DFT results

a free-standing HfO2 slab (parent phase: polar orthorhombic Pca21, orientation: (001), cation layers: 2) (polarization along c, 1 OH⁻ adsorbed on the positive surface and 1 H⁺ on the negative surface per 26 Å² cell) was studied in r²SCAN on r²SCAN+rVV10 geometries (remark: not checked against measurements; rough, as the bare film leaves this phase), where its formation energy per pair of surface charges from the clean film and H2O (negative when energetically favoured) equals -0.661 eV. Within r²SCAN on r²SCAN+rVV10 geometries, an isolated slab with 8 metal-atom layers built from bulk P42/nmc Hf0.5Zr0.5O2 in the (100) orientation (indices based on a 3.6 × 3.6 × 5.2 Å unit cell, alternating Hf/Zr layers, 3 NH substituted for O per 37 Å² on each side) (remark: not checked against measurements; it may have no barrier to the lower form; rough, as the bare film leaves this phase; only metastable) is found to have a reaction energy relative to the bare film per O replaced by NH, with NH3 consumed and H2O released (negative if favorable) of 1.164 eV. Within r²SCAN on r²SCAN+rVV10 geometries, a free-standing ZrO2 slab (parent phase: polar orthorhombic Pca21, orientation: (001), cation layers: 8) (polar axis [001], positive face: F⁻ added, negative face: O → F, 1 each per 27 Å²) (remark: not checked against measurements; rough, as the bare film leaves this phase) is found to have a reaction energy per pair of surface charges added to the bare film, consuming HF and releasing H2O (negative = favorable) of -1.703 eV. Within r²SCAN+rVV10, a substrate-free TiO2 film (tetragonal rutile, P42/mnm) with (101) orientation and 6 layers of cations (2 by 1 cell, each surface having taken up 2 NH3 for every 50 Å²) is found to have an adsorption energy per NH3 relative to the bare film (negative if favorable) of -1.447 eV.